Simulation summary

r²SCAN gives substitutional N on the O site in KNa2VO4 [I-42m, no. 121] an acceptor-related photoluminescence bandwidth (room temperature) of 0.68 eV.

the study of a defect (r2SCAN+rVV10, along one configuration coordinate) predicts that substitutional P on the S site in As4S6 [Fd-3m, no. 227] has an acceptor-related photoluminescence bandwidth (room temperature) of 0.41 eV and a defect electron-phonon coupling strength (Huang-Rhys S) of 29.5.

the study of a defect (r2SCAN, along one configuration coordinate) predicts that substitutional P on the S site in Ag2BeSiS4 [I-4, no. 82] has an acceptor-related photoluminescence bandwidth (room temperature) of 0.28 eV and a defect electron-phonon coupling strength (Huang-Rhys S) of 4.3.

the study of a defect (r2SCAN, along one configuration coordinate) gives substitutional Li on the Zn site in CuZn14Ga3Al6TaV7N32 [P1, no. 1] an acceptor-related photoluminescence bandwidth (room temperature) of 0.22 eV.

the study of a defect (r2SCAN+rVV10, along one configuration coordinate) predicts that substitutional P on the S site in Zn2BeS3 [Cmc2_1, no. 36] has an acceptor-related photoluminescence bandwidth (room temperature) of 0.38 eV and a defect electron-phonon coupling strength (Huang-Rhys S) of 9.7.

the study of a defect (r2SCAN, along one configuration coordinate) predicts that P on S's site in LuAgS2 [R-3m] has an acceptor-related photoluminescence bandwidth (room temperature) of 0.35 eV and a defect electron-phonon coupling strength (Huang-Rhys S) of 15.9.